Within PBEsol+D3(BJ), C7H7NO2Se4 (P2_1/c) (on the lattice of C7H7NO2S4) is found to have a calculated electronic band gap of 1.03 eV.
Within HSE06, Hf4TiVN4 (Cm) is found to have a calculated electronic band gap of 0.00 eV.